Computed values

[r²SCAN+rVV10] BiMgBaH (P3m1): bulk modulus = 35 GPa
[r2SCAN] MgAgInSn (Cm): nearest neighbours (Ag–In) = 2.75 Å, nearest neighbours (Ag–Sn) = 2.88 Å, nearest neighbours (Mg–Ag) = 2.93 Å
[r²SCAN+rVV10] PdCeKSe3 (P21/m): interband ε2 (0.5 eV) = 4.2, interband ε2 (0.75 eV) = 5.2, interband ε2 (1 eV) = 6.0, interband ε2 (1.25 eV) = 5.9, interband ε2 (1.5 eV) = 5.5, interband ε2 (2 eV) = 5.7
[r2SCAN] PdPt4Sb (P-1): states at the Fermi level = 0.72 per eV per atom
[r²SCAN+rVV10] C12H16N2O4S2 (P21): mean Bader charge (C) = 0.31 e, mean Bader charge (H) = 0.17 e, mean Bader charge (O) = -1.26 e, mean Bader charge (N) = -1.31 e, mean Bader charge (S) = 0.62 e
[r2SCAN] CuPd14Ge (Amm2): states at the Fermi level = 1.15 per eV per atom
[r²SCAN+rVV10 shifted to the HSE06 gap] Pb2GeS4 (P21/c): refractive index at long wavelengths = 2.73, electronic permittivity = 7.45, refractive index at 589 nm = 2.97, birefringence at long wavelengths = 0.140, birefringence at 589 nm = 0.194, Abbe number = 8.9
[r²SCAN+rVV10] Sm2LiRbS4 (Cmcm): nearest neighbours (Li–S) = 2.37 Å, nearest neighbours (Sm–S) = 2.78 Å, nearest neighbours (Rb–S) = 3.28 Å
[r2SCAN] CaNb2N4 (Cmcm): distance to the next valence band = 0.37 eV
[r2SCAN] Zn2IrMg (Fm-3m), iridium-193 Mössbauer spectra: isomer shift against Ir metal (Ir) = 0.20 mm/s, quadrupole splitting (Ir) = 0.00 mm/s
[r2SCAN] Ga2Nb3Ti (Cmmm): states at the Fermi level = 0.63 per eV per atom
[r²SCAN+U] CoMgTeO6 (P312): mean electron effective mass = 4.70 electron masses
[r²SCAN+U] MnTaWO6 (P42nm): bulk modulus = 196 GPa
[r2SCAN] ScPd7Au4 (P-1): computed band gap = 0.00 eV
[r2SCAN] Ru2MgSrO8 (P-3m1): largest spin moment within a sphere = 0.78 μB
[r2SCAN] Al9FeMg3Si5 (P-62m): formation energy = -0.07 eV per atom